DFT results

Within r2SCAN, the Cu_i–In_Hf pair in monoclinic hafnium dioxide (P21/c, No. 14) (defect charge of 0) is found to have a Hf Bader charge (one atom, 3.2 Å from the defect center) of 2.65 e, an O Bader charge (one atom, 3.2 Å from the defect center) of -1.35 e, a Hf Bader charge (one atom, 3.4 Å from the defect center) of 2.63 e, an O Bader charge (one atom, 3.5 Å from the defect center) of -1.37 e, a Hf Bader charge (one atom, 3.7 Å from the defect center) of 2.61 e and an O Bader charge (one atom, 5.4 Å from the defect center) of -1.35 e.
H loss from adsorbed CH3OH to give CH2OH* and H* on Rh(111) after preadsorption of 1.9 C5H5 per nm² (slab area 1.57 × 10⁻¹⁴ cm² per cell) was studied in harmonic transition-state theory on RPBE//rev-vdW-DF2, where its lg(k_fwd/s⁻¹) at 200 °C equals 2.9, its lg(k_fwd/s⁻¹) at 300 °C equals 4.5, its lg(k_fwd/s⁻¹) at 400 °C equals 5.6 and its log10 of the backward rate constant in site⁻¹ s⁻¹ at 300 °C and unit coverages equals 7.6.
Within r2SCAN, a CsCl-type RuAl bicrystal with P-for-Ru substitution at its Σ5 (210)[001] symmetric tilt boundary (areal solute density 2.51 atoms/nm²) (remark: the solute changed the boundary's structure) is found to have a minimum P-Ru distance of 2.30 Å, a minimum P-Al distance of 2.73 Å and a normal expansion relative to the clean grain boundary of -0.03 Å.
A loss peak (mostly the O-H stretch of OH bonded to Si) in the infrared difference spectrum (after less before, reacting groups only, field normal to the surface, 20 cm-1 line width) of the step O-SiMe3* + HfCl4 → O-HfCl3* + SiMe3Cl (earlier: SiMe3(NMe2) binds at O-H and loses NMe2 as HNMe2) on (101)-oriented alpha-cristobalite SiO2 with 4.9 Q3 Si-OH surface sites per nm² (computational cell 1.6 nm² in area) was studied in r2SCAN+rVV10 (remark: not checked against measurements; the product may have lower forms), where its lost infrared intensity, normalised to one cell and quoted for a single line of matching height equals 5.2 km/mol.
Within PBEsol ΔSCF on HSE06 geometries, an O atom (bonded to 1 H at 0.98 Å, 1 Ga at 1.85 Å and 1 Zn at 2.00 Å; bonded to the added H; 1.6 Å into the amorphous InGa3Zn2O8 from the interface) at a Ga vacancy with added H (charge 0; 1.5 Å into the amorphous InGa3Zn2O8 from the interface) in a stack of amorphous InGa3Zn2O8 capped with amorphous Al2O3 (remark: atoms' shifts narrowly missed their lab check; one small model of the interface; includes a wider rearrangement of the stack; atoms move off their sites) is found to have an O 1s CLS vs. mean BE inside defect-free a-InGa3Zn2O8 of 1.65 eV, an initial-state component of the O 1s binding-energy shift, referenced to the average peak position inside the pristine a-InGa3Zn2O8 of 0.87 eV and a total minus initial-state O 1s BE shift, both measured from the mean line inside the amorphous InGa3Zn2O8 with the defect absent of 0.78 eV.
A metal with a share of the trapped electrons at interstitial H (charge -1; with two electrons trapped on metals) in non-crystalline In-Ga oxide of metal composition In:Ga = 3:1 was studied in r2SCAN (remark: such values missed their lab check; a learned potential made the glass; some sites may ionize in a larger cell; some sites aren't minima in HSE06; some sites include a lasting rearrangement of the glass; most sites are probably less stable than at charge +1), where its ⁷¹Ga nuclear quadrupole coupling constant C_Q (mean absolute value, 8 sites with Ga in that position) equals 16.4 MHz, its ⁷¹Ga nuclear quadrupole coupling constant C_Q (smallest absolute value, 8 sites with Ga in that position) equals 13.2 MHz, its maximum absolute ⁷¹Ga quadrupolar coupling constant C_Q among 8 sites where that atom is Ga equals 20.5 MHz and its standard deviation (1σ) of the magnitude of the ⁷¹Ga quadrupolar coupling constant C_Q over 8 sites where that atom is Ga equals 2.7 MHz.
One N2 molecule in WO3 in the amorphous state (at the limiting aperture of a single model cell, centered 2.89 Å from the closest atom of the undeformed glass, with a nearest contact of 3.00 Å from diffusant N to network O) was studied in rev-vdW-DF2 on r2SCAN+rVV10 geometries (remark: not checked against measurements; a learned potential made the glass; its cells are open ones, with large voids; what the saddle joins is unconfirmed; a lower path may be missing; the top is approximate, as no saddle converged), where its ETS − E_gas for permeation (TS: highest point of the easiest path through the glass, gas: free-gas reference state) equals -0.11 eV.
The Ge_Si–Be_Si pair in 4H-silicon carbide (4H polytype, charge -1, spin 1/2, on the hexagonal site of Si and the hexagonal site of Si, about C1 symmetry, nucleus: Si with 4 C at 1.86 to 1.90 Å, 1.86 Å from the atom with the most spin) was studied in HSE06, where its net unpaired spin inside the atomic Voronoi polyhedron equals 0.007 electrons, its s contribution to the site's PAW-sphere spin magnetisation equals -0.003 electrons, its atomic p spin population ρp (PAW sphere) equals -0.004 electrons and its d contribution to the site's PAW-sphere spin magnetisation equals 0.010 electrons.
Within PBEsol, S migration by the vacancy mechanism in rutile GeO2 (P42/mnm) (path: the lowest for long-range travel within one plane, on O's site, paired with a vacancy of O, charge +2) (remark: not checked against measurements) is found to have a barrier height for migration of 1.97 eV.
the reaction Ni(iPr-amd)2* + H* → Ni(iPr-amd)* + HiPr-amd* on Al-terminated NiAl(100) (HiPr-amd: N,N'-diisopropylacetamidine, iPr-amd: N,N'-diisopropylacetamidinate) was studied in harmonic transition-state theory on r2SCAN+rVV10//rev-vdW-DF2 (remark: the same calculation in rev-vdW-DF2 missed its lab check on barriers; the path may rise further; only an estimate, as no saddle converged), where its log10 of the backward rate constant in site⁻¹ s⁻¹ at 300 °C and unit coverages equals -32.5.
Within r2SCAN-D4//ωB97X-D3(BJ) (ωB97X-V for some structures), the product complex for the gas-phase ligand-exchange reaction WHCl4 + AlH3 → WH2Cl3 + AlH2Cl (doublet spin state) (remark: not checked against measurements; strong spin-orbit coupling is left out) is found to have a H − H(separated reactants) at 298 K of -228.9 kJ/mol.
Ni_W in tungstenite (tungsten disulphide) (P63/mmc, No. 194) was studied in DD-RSH-CAM (remark: a lower state may be missing; this method missed its lab check on levels), where its ZPL energy for hole capture by the -2 charge state equals 1.19 eV, its reorganisation energy λ for hole capture by a centre of charge -2 equals 0.03 eV, its peak emission energy Eem for hole capture at charge -2 (if radiative) equals 1.16 eV and its full width at half maximum of the emission band at 300 K for hole capture at charge -2 equals 0.09 eV.